## alpha-rhombohedral elemental boron, -1.6% biaxial strain in the (10-10) plane
DFT-PBEsol results
directionally averaged hole effective mass (harmonic mean): 0.275 mₑ
strain energy: 6.832 meV per atom
average of the two in-plane principal stresses (tension taken as positive): -9.689 GPa
observed: unstrained B (β-rhombohedral, R-3m): hole mass 1.8 m_e

## NaNbN2 (space group R-3m)
DFT-r2SCAN results
remark: doubtful
directionally averaged hole effective mass (harmonic mean): 0.341 mₑ